Calculated properties

Calculations on gaseous HfCp2(NH2) (name: amidobis(cyclopentadienyl)hafnium) with G0W0@ωB97X-D3(BJ)//ωB97X-D3(BJ) (remark: not checked against measurements) yield a binding energy of occupied level 7, counted from the highest, with levels of like energy grouped of 12.6 eV, a binding energy of occupied level 8, counted from the highest, with levels of like energy grouped of 13.0 eV, a binding energy of occupied level 9, counted from the highest, with levels of like energy grouped of 13.7 eV, a binding energy of occupied level 10, counted from the highest, with levels of like energy grouped of 13.8 eV, a binding energy of occupied level 11, counted from the highest, with levels of like energy grouped of 15.2 eV and a binding energy of occupied level 12, counted from the highest, with levels of like energy grouped of 17.4 eV.
Calculations on S on Si's site in zinc-blende SiGe (F-43m) (an ordered alloy, charge +1, spin 1/2, about Td symmetry, nucleus: Ge with 4 Si at 2.40 to 2.41 Å, 3.83 Å from the atom with the most spin, mean of 12 alike) with PBEsol on HSE06 geometries (remark: the isotropic part lacks core polarization) yield an isotropic ⁷³Ge hyperfine constant of -7.41 MHz and a ⁷³Ge dipolar hyperfine constant T (A∥ = a_iso + 2T) of -0.29 MHz.
With r²SCAN with HSE06 band edges, we obtain for Si on N's site in wurtzite InN (P63mc) (remark: a further charge may be stable; this method missed its lab check) a lowest stable charge state q of 0.00 e.
With HSE06, we obtain for Rhᵢ in monoclinic HfO₂ (charge 0, spin 1/2, about C1 symmetry, nucleus: O with 3 Hf at 2.09 to 2.15 Å and 1 Rh at 2.17 Å, 2.17 Å from the atom with the most spin) (remark: this charge is never the stable one) an atomic p spin population ρ_p (PAW sphere) of 0.039 electrons.
With rev-vdW-DF2, we obtain for CH₂CH₂OH adsorbed on O-precovered Ru(0001) with 9.8 O atoms per nm² (supercell area of 1.02 nm²) a q_ads (Bader) of -0.06 e, a change in surface work function after adsorption of -0.84 eV and an upper end of the adsorbate's harmonic vibrational spectrum of 3561 cm⁻¹.
With HSE06, we obtain for P on the dangling-bond Si site of N_2O≡Si•, near the Si₂N₂O-on-Si(001) interface (within non-crystalline Si₂N₂O, 3.5 Å from interface no. 1) (remark: one site in one model; shallow levels aren't counted) a charge state stable for all Fermi levels in the Si band gap of 0.00 e.
Calculations on the formation of ScFCl₂(H₂O) and Sc(OH)₃(H₂O) from HF and Sc(OH)₂(OScCl₂(H₂O))(H₂O) in aqueous solution (solutes in molecular (undissociated) form, 1 M in pure water, implicit solvation only) with PBE0-D3(BJ)/SMD//B3LYP-D4 (remark: checked against only a few measurements; the continuum hydrates HF too weakly) yield a Gibbs free energy change for the reaction at 25 °C of -13.2 kJ mol⁻¹.
Calculations on Ge on Si's site at the Frank partial of vacancy type in cubic Si (Fd-3m, no. 227) (Burgers vector 1/3⟨111⟩, line along ⟨110⟩, fault plane (111), core structure: 5/7 ring, with every atom fourfold, one defect per 15.4 Å of line) with HSE06 on r²SCAN geometries (remark: not checked against measurements) yield a ground-state charge of the core-segregated defect with E_F at the middle of the band gap of 0.00 e and a lowest-formation-energy charge state in the bulk crystal, E_F at midgap of 0.00 e.
Calculations on solid Fe(C5H4SiMe3)2 (C5H4SiMe3 has SMILES C[Si](C)(C)c1cc[cH-]c1) (molecular crystal, space group P21/c, 2 formula units per primitive cell) with PBE0-D4//rev-vdW-DF2 (remark: the same calculation in rev-vdW-DF2 missed its lab check on differences between like compounds) yield a latent heat of sublimation at 298 K of 96.1 kJ mol⁻¹.
Calculations on diffusion of Mo through the fcc Rh lattice with PBEsol (remark: the same calculation in r2SCAN missed its lab check) yield a sum of migration energy and any defect formation energy of 4.23 eV.
With DD-PBE0 on HSE06 geometries, we obtain for Ti(Zr) in monoclinic ZrO₂ (P2₁/c, no. 14) (charge -1, spin 1/2, about C1 symmetry, nucleus: O with 2 Zr at 2.04 to 2.06 Å and 1 Ti at 2.06 Å, 2.06 Å from the atom with the most spin) an a_iso(¹⁷O) of 2.67 MHz, a uniaxial hyperfine constant b of the oxygen-17 nucleus (A∥ = a + 2b) of -1.10 MHz, a ¹⁷O NQCC of -0.57 MHz and a Voronoi atomic spin population ρ of 0.000 electrons.
Calculations on a short-circuited Ni(001)/PbZr₀.₅Ti₀.₅O₃(001)/Ni(001) capacitor with a tetragonal P4mm film (16 cation planes thick, ending in (Zr,Ti)O2 below and PbO above, ordered alloy, fcc Ni strained to fit the film, single domain) with r²SCAN+rVV10 (remark: not checked against measurements; an interface reacted) yield an areal energy difference ΔE/A (polarised up minus polarised down) of -0.57 J/m².
With HISS, we obtain for interstitial H in amorphous In-Ga-Zn oxide (In:Ga:Zn = 3:2:1) (174-atom sample no. 3, Fermi level at the conduction band minimum, against ½H2) (remark: a learned potential made the glass; not checked against measurements; includes a lasting rearrangement of the glass) a minimum formation energy across sites in the -1 charge state (O–H configuration with two electrons trapped nearby) of 0.19 eV.
With r²SCAN+rVV10, we obtain for the reaction Si-O + CH3OH → Si-OCH3 + H-O of one molecule with one Si-O bond in SiO₂ glass with six Si atoms per OH group (represented by Si₃₆O₇₅H₆) (at the TS for cleavage of one typical Si–O bond (length 1.64 Å, Si–O–Si angle 132°, Si center bound to 4 O, departing O to 2 Si)) (remark: the glass is a bond-switching model; leaves out any barrier to the bond's final parting) an imaginary-mode wavenumber with the rest of the host held rigid of 1214 cm⁻¹, an internuclear distance r between the attacked silicon and the leaving oxygen of 1.76 Å, a distance between the attacked Si and the O of the molecule of 1.78 Å, a distance between the O of the molecule and the transferred H of 1.28 Å and an O(leaving)–H(transferred) distance of 1.20 Å.
With PBEsol on r²SCAN+rVV10 geometries, we obtain for a free-standing (100) film of 6 cation layers cut from β (C2/m) Ga2O3 (indexed on a 12.2 × 3.0 × 5.8 Å cell, 2×1 cell, bare, doped with 1 Si for Ga and 1 N for O per 35 Å² cell, dopants in the second cation layer) (remark: the same calculation in r2SCAN+rVV10 missed its lab check) a segregation energy E_seg with respect to the middle of the film (negative values favor segregation) of -0.133 eV per Si.
Calculations on a Zn atom (bonded to 5 O; 3.55 Å from the defect) at an O vacancy (charge 0; the missing O was bonded to 2 In, 1 Ga and 1 Zn; nearest metals Ga at 1.6 Å, In at 1.9 Å, Zn at 2.3 Å, In at 2.7 Å and Ga at 3.0 Å) in amorphous phase of In-Ga-Zn-O with 1:1:2 cation stoichiometry with r²SCAN (remark: not checked against measurements; a learned potential made the glass; includes a lasting rearrangement of the glass; with the core hole its sign may differ) yield an initial-state chemical shift of the Zn 1s binding energy from its mean in the defect-free film of -0.16 eV and a Zn 1s binding energy shift without final-state effects, relative to the same atom in the absence of the defect of -0.04 eV.
Calculations on the (B(Si) + Al(Si)) complex in beta-Si₃N₄ (charge -1, spin 1/2, about Cs symmetry, nucleus: Al with 4 N at 1.82 to 1.90 Å, part of the defect, 1.9 Å from the atom with the most spin) with r²SCAN on HSE06 geometries (remark: the isotropic part lacks core polarization) yield an a_iso(²⁷Al) of -25.8 MHz and a ²⁷Al dipolar hyperfine coupling b (A_∥ = a_iso + 2b) of -0.26 MHz.
With r²SCAN+rVV10, we obtain for one W atom on free-standing monolayer 1T-TiS2 with one S vacancy in the upper face (remark: not checked against measurements; a lower path may be missing; a trap on the path costs more to leave; assumes that the spin changes freely) a top-to-bottom penetration barrier (E_b) from the as-landed adsorbed state of 0.60 eV and an energy barrier for penetration through the sheet from below, measured from the landing site of 1.11 eV.
With r²SCAN+rVV10, we obtain for ZnEt2 adsorbed on Ge(111), with one Cl on each top Ge atom (coverage 0.80 per nm², intact) (remark: at best metastable, as a reacted form is lower in r2SCAN+rVV10) a closest-contact distance between adsorbate Zn and surface Cl atoms not bonded to each other of 3.13 Å.
With HSE06, we obtain for the (P(C) + Be(Si)) complex in 4H-SiC (4H polytype, charge 0, spin 1/2, on the hexagonal site of Si and the quasi-cubic site of C, about C1 symmetry, nucleus: C with 1 Be at 1.81 Å and 3 Si at 1.85 to 1.86 Å, 3.0 Å from the atom with the most spin) a ¹³C hyperfine A-tensor eigenvalue closest to zero of 0.11 MHz, an intermediate-magnitude principal value of the ¹³C hyperfine tensor of 0.74 MHz, a largest-magnitude principal component of the carbon-13 HFC tensor of 19.0 MHz and a core-polarization contribution to the ¹³C isotropic hyperfine coupling constant of -6.83 MHz.
Calculations on the band of the antisymmetric N-C stretch of CH3 bonded to N (mixed with the rock of CH3 bonded to N; 2 modes per cell) at the reacting site after the step O-SiMe3* + Sn(NMe2)4 → O-Sn(NMe2)3* + SiMe3(NMe2) (earlier: SiMe3(NMe2) binds at O-H and loses NMe2 as HNMe2) on α-cristobalite SiO₂(101) surface with 4.9 single silanol groups per nm² (1.6 nm² surface cell) with PBEsol (remark: not checked against measurements; the product may have lower forms; rough, from few k-points) yield a per-cell infrared absorption intensity summed over x and y in the surface plane of 68 km/mol.
With RPBE//rev-vdW-DF2, we obtain for bond cleavage in adsorbed MoO₂I₂ yielding MoOI₂* + O* on the Mo/Si termination of tetragonal MoSi₂(110) (remark: this method puts whole depositions too far uphill) a ΔE_r (each adsorbed species calculated separately) of -0.19 eV.
Calculations on the protolytic elimination of CH₄ from SiHCl₂CH₃ + HCl to form SiHCl₃ in the gas phase with ωB97M-V//ωB97X-D3(BJ) (remark: this method missed its lab check on activation energies) yield an activation enthalpy ΔH‡ at 298 K for the singlet pathway from isolated reactants of 182.4 kJ mol⁻¹.
With HSE06 (relaxed in HSE06), we obtain for a substitutional fluorine impurity (F_O) in amorphous In-Ga-Zn-O of composition In:Ga:Zn = 1:4:1 (averaged across sites) (remark: a learned potential made the glass; not checked against measurements; some of the neutral vacancies are shallow in r2SCAN, and may ionise in a larger cell) a Fermi level, counted upwards from the conduction band minimum, at which the ion takes two electrons and parts into a neutral O vacancy and a distant ion (charge +1) of 0.27 eV.